According to DD-r²SCANH with spin-orbit coupling, NaScHfO4 (space group Pmc21) has an Eg^dir − Eg (DD-r2SCANH) of 0.00 eV.

According to r2SCAN, a (111)-oriented Nb4ZnSi surface (space group P4/mcc) has a work function Φ of 3.95 eV.

At the r²SCAN+rVV10 level, K3U4O12 (space group Im-3m) shows a ΔEf of -3.22 eV atom⁻¹.

According to the RPA on formation and cohesion (on r²SCAN's orbitals), SrIn2Bi2 (space group P63/mmc) has a cohesive energy in the random-phase approximation of 2.73 eV atom⁻¹.

At the HSE06 level, Ge4Te3Se (space group R3m) shows a theoretical VBM–CBM gap of 0.49 eV.

At the r²SCAN+rVV10, against HSE06's band edges level, a fluorine interstitial in β-tin monosulfide (space group Cmcm) shows a donor level below the CBM of 0.34 eV, an energy of the defect's acceptor level (E_VBM = 0) of 0.23 eV and a trap depth of the deepest defect level, relative to the nearest band edge of 0.23 eV.

At the r2SCAN level, the (01-11) surface of Li3YPt2 (space group P-3m1) shows an E_surf of 0.87 J/m2.

According to r2SCAN, Mg2Pd5Cu (space group P4/mmm) has a net magnetic moment μ of 0.00 Bohr magnetons per atom.

At the r²SCAN+rVV10 level, a (10-10)-oriented InAlO3 surface (space group P63/mmc) shows an E_surf of 1.39 J/m2.

As measured, Ge2As2Te5 (P-3m1) has a density of 6.3 g/cm³ (trigonal, X-ray density). At the optB86b-vdW level, Ge2As2Te5 (space group P-3m1) shows a mass density of 6.29 g/cm3 and an energy relative to competing phases of 6 meV atom⁻¹.

According to r²SCAN+U+rVV10, a (001)-oriented Cs2NiO2 surface (space group I4/mmm) has an E_surf of 0.26 J/m2.

According to HSE06, lead zirconate (space group Amm2) has a theoretical VBM–CBM gap of 3.69 eV.

At the r²SCAN+D4 level, (HNO3)(XeF2) (space group Pnma) shows a shear modulus of 6 GPa and a Young's modulus E of 16 GPa.

At the r²SCAN+rVV10 level, Sr3GeS4 (space group Pmn21) shows a net magnetic moment μ of 0.00 Bohr magnetons per atom.

According to r2SCAN, barium cadmium niobate (space group P-3m1) has an average volume per atom of 14.6 Å^3/atom.

According to HSE06, Ba3La4O9 (space group R3) has a theoretical direct band gap of 4.37 eV and a theoretical band gap including spin-orbit coupling of 4.32 eV.

According to r²SCAN+rVV10, TaReSi (space group Pnma) has an average volume per atom of 15.0 Å^3/atom.

According to the spin-polarised Bethe-Salpeter equation (on G0W0's levels from HSE06), ScCrO3 (space group Pnma) has a lowest crystal-field (d-d) exciton energy calculated with the BSE of 2.13 eV.

According to r2SCAN, a (001)-oriented Sc3TeS surface (space group P21/m) has a work function Φ of 2.68 eV.

At the r²SCAN+rVV10 level, interstitial F in Zn2Sn2Sb3P (space group C2) (remark: may include the filling of a band) shows a F–host binding energy for a single guest atom of 2.63 eV.

At the r²SCAN+rVV10 level, BaMg2Ga2N4 (space group P4/m) shows an average volume per atom of 13.2 Å^3/atom.

At the r²SCAN+rVV10 level, CaZnBi2 (space group I4/mmm) shows a mass density of 8.02 g/cm3, a cohesion energy of 2.71 eV atom⁻¹ and an electronic DOS g(EF) of 0.17 per eV per atom.

According to r2SCAN, Ta7Nb8IrC16 (space group P-1) has a mass density of 11.12 g/cm3, an energy relative to competing phases of 120 meV atom⁻¹, a cohesion energy of 7.91 eV atom⁻¹ and an electronic DOS g(EF) of 0.30 per eV per atom.

According to r²SCAN+rVV10, Ga5Sb3Te3 (space group Pmm2) has a net magnetic moment μ of 0.00 Bohr magnetons per atom.